{"compound": "amorphous Al2O3 with 7.2 OH per nm²", "system": "reaction [CH3S]* + Mo(CO)6 → [CH3S]Mo(CO)5* + CO at a full inhibitor layer of methanethiol (bound by MeSH + OH* → CH3S* + H2O; 4.5 per nm²), less one molecule per cell,, 1.11 nm² cell", "method": "r2SCAN+rVV10", "remark": "an unconfirmed saddle; one patch of a glass that a learned potential made; the slab has a lower form", "dTS(Mo–S), reacting atoms [Å]": 3.15, "dTS(Mo–C), reacting atoms [Å]": 2.73}